Crystal	Symmetry	Case	experiment	Theory	Remark	Result
SnGeSeTe	P21/m	+2% uniaxial strain along [010], other dimensions held	-	hybrid DFT (HSE06)	doubtful: the step to a band edge, which was taken from another method's bands, may not hold here	calculated electronic band gap 0.85 eV
SnIn2AgAu2	P-4m2, No. 115	-	-	DFT (r2SCAN)	-	min. optical phonon freq. at Γ (imag. as negative) 38.38 cm⁻¹
Ta2CaBa2O8	R-3m, No. 166	-	-	DFT (LDA)	doubtful: it includes the strain energy of another functional's geometry	mixing energy relative to Ba3Ta2O8 and Ca3Ta2O8 in the R-3m structure 58.72 meV per atom
Ba4As9P3	P1, No. 1	-	-	DFT (PBEsol)	doubtful	static εr 20.8
TiHf4Sc	Amm2, No. 38	-1.2% (100) biaxial strain	-	WC	-	calculated electronic band gap 0.00 eV
HfMgF6	R-3, No. 148	-	-	DFT (PBEsol)	-	formation energy -3.71 eV/atom
PbNiCu2O4	P2/m, No. 10	fixed Cu2NiSnO4 cell	-	vdW-DF-cx	-	calculated electronic band gap 0.00 eV
CuIn2SbSe2	I-4m2	on the lattice of CuIn2AsSe2	-	PET-OMat-S+D3(BJ) (machine-learned potential)	without LO-TO splitting	highest phonon wavenumber at q = 0 (without LO–TO splitting) 224 cm⁻¹
Be3Fe	P4/mmm, No. 123	+1.6% strain applied along the [110] axis	-	rev-vdW-DF2	not the ground state	net spin moment 0.00 Bohr magnetons per atom
CGeSi	C2/m	-	-	hybrid DFT (HSE06)	doubtful: it includes the strain energy of another functional's geometry	formation energy 0.40 eV/atom
SnGe4	Imma, No. 74	-1.2% (100) biaxial strain	-	hybrid DFT (HSE06)	-	V/N 24.8 Å^3/atom
Hg2SSe	P3m1, No. 156	-	-	DFT (PBEsol)	-	formation energy -0.19 eV/atom
CuRh2Ta	Pmmm, No. 47	-	-	OFR2	-	V/N 14.1 Å^3/atom
gallium niobate (GaNbO4)	F-43m, No. 216	fixed AlNbO4 cell	-	hybrid DFT (HSE06)	-	calculated electronic band gap 6.70 eV
Al3Ga4PAs6	R3m, No. 160	-	-	hybrid DFT (HSE06)	-	lattice constant a 3.997 Å; length of lattice vector c 68.53 Å; mass per unit volume 4.415 g/cc; mean nearest-neighbour (NN) spacing 2.439 Å; minimum first-shell distance around Ga 2.377 Å; maximum first-shell Ga–neighbour separation r_max 2.464 Å
Al4Co3Ru	P4/mmm, No. 123	-	-	DFT (PBEsol)	without LO-TO splitting	highest phonon wavenumber at q = 0 (without LO–TO splitting) 419 cm⁻¹
CoNiO2	R-3m, No. 166	+3.6% (0001) biaxial strain	-	DFT (r2SCAN)	-	N(E) within ~0.2 eV of EF 0.210 states/eV per atom; mean magnitude of the group velocity on the Fermi surface 4.021 10⁵ m/s; E_strain 25.50 meV per atom; mean in-plane stress (negative in compression) 11.37 GPa
Ga2Al2AsBi3	P3m1, No. 156	-	-	DFT (r2SCAN)	-	min. optical phonon freq. at Γ (imag. as negative) 29.86 cm⁻¹
KLiNb2O6	R3	-	-	DFT (PBEsol)	-	V/N 12.4 Å^3/atom
TiCu4Te4	I-42m, No. 121	+0.75% strain applied along the [110] axis	-	GLLB-SC	-	calculated electronic band gap 1.58 eV
Ti2LaKO6	P4/mmm, No. 123	-	-	PBEsol+U	-	calculated electronic band gap 2.29 eV
chalcopyrite zinc germanium phosphide	I-42d, No. 122	+1.2% (001) biaxial strain	unstrained ZnGeP2 (chalcopyrite, I-42d): smallest direct gap 2.34 eV (298 K, at Gamma)	GW (G0W0@r²SCAN)	-	calculated lowest direct bandgap 1.859 eV
Al5AsSb4	I-4, No. 82	under 1.5 GPa pressure	-	DFT (PBEsol)	-	V/N 27.2 Å^3/atom
PbSn3Si2	Imm2, No. 44	-	-	DFT (r2SCAN)	-	mass per unit volume 5.591 g/cc; mean nearest-neighbour (NN) spacing 2.676 Å; lattice constant a 4.397 Å; cell length b 4.428 Å; length of lattice vector c 18.90 Å; avg. NN distance at the Pb site (4 neighbors) 2.773 Å